Calculated properties

With DFT (PBE), we obtain for Ni substituting for Rh in RhCo in R-3m (1 in 16) a density of states within about 0.4 eV of the Fermi level of 1.382 states/eV per atom, a spin polarisation near the Fermi level of -32.66 %, a net spin moment of the cell of 37.87 μB and a largest spin moment on one atom of 1.954 μB.
Calculations on V(Ca)⁰ in CaPd₃O₄ in Pm-3n (supercell size: 32 atoms) with DFT (PBEsol) yield a density of states within about 0.4 eV of the Fermi level of 0.294 states/eV per atom.
With r2SCAN meta-GGA, we obtain for BaAg₅ in P6/mmm (biaxially strained by -0.8% in the (0001) plane) a density of states within about 0.4 eV of the Fermi level of 0.424 states/eV per atom.
Calculations on Zr(Ru) in four-layer hexagonal barium ruthenate (substituted fraction x = 1/8) with r2SCAN meta-GGA yield a density of states within about 0.4 eV of the Fermi level of 0.541 states/eV per atom.
Calculations on Co₂Cu in P2/m with r2SCAN meta-GGA yield a density of states within about 0.4 eV of the Fermi level of 0.768 states/eV per atom, a spin polarisation near the Fermi level of -65.03 % and a largest spin moment on one atom of 1.936 μB.
With DFT (PBE), we obtain for V(Si)⁰ in fluorite-type cobalt disilicide in Fm-3m (supercell size: 24 atoms) a density of states within about 0.4 eV of the Fermi level of 0.457 states/eV per atom.
Calculations on B2 TiOs in Pm-3m with DFT (PBE) yield a density of states within about 0.4 eV of the Fermi level of 0.220 states/eV per atom.
With r2SCAN meta-GGA, we obtain for O(N) (site 2 of 4) in Hf₃Nb₅N₈ in Pmm2 (substituted fraction x = 1/16) a density of states within about 0.4 eV of the Fermi level of 0.276 states/eV per atom.
With r2SCAN meta-GGA, we obtain for W₃MoSi₈ in P2/m a density of states within about 0.4 eV of the Fermi level of 0.096 states/eV per atom.
Calculations on a neutral Cu vacancy in AlCu in P4/mmm (under +1.5% of biaxial strain in the (001) plane, 32-atom cell) with WC yield a density of states within about 0.4 eV of the Fermi level of 0.300 states/eV per atom.
With r2SCAN meta-GGA, we obtain for Si(Ti)⁰ (site 3 of 3) in TaTi₃Si₃Ge in Pmm2 (supercell size: 32 atoms) a density of states within about 0.4 eV of the Fermi level of 0.495 states/eV per atom.
With AM05, we obtain for As(C) (site 3 of 5) in MoSi₄C₅ in P3m1 (substituted fraction x = 1/20) a density of states within about 0.4 eV of the Fermi level of 0.184 states/eV per atom.
With DFT (PBEsol), we obtain for Cl(N) (next to 5 Hf and 1 Zr) in HfZrN₂ in P4/nmm (substituted fraction x = 1/16) a density of states within about 0.4 eV of the Fermi level of 0.340 states/eV per atom.
Calculations on FeIr₂Ni₄Ge in Pmmm (-0.5% biaxial strain in the (100) plane, indexed on the ordered cell) with r2SCAN+rVV10 yield a density of states within about 0.4 eV of the Fermi level of 0.617 states/eV per atom, a spin polarisation near the Fermi level of -25.88 % and a largest spin moment on one atom of 3.217 μB.
Calculations on Nᵢ⁰ in WV₆N₇ in R-3 (supercell size: 28 atoms) with r2SCAN+SOC yield a density of states within about 0.4 eV of the Fermi level of 0.478 states/eV per atom.
With DFT-LDA, we obtain for Mg(Si) (site 1 of 5) in Si₅C in C2/m (substituted fraction x = 1/20) a density of states within about 0.4 eV of the Fermi level of 0.163 states/eV per atom.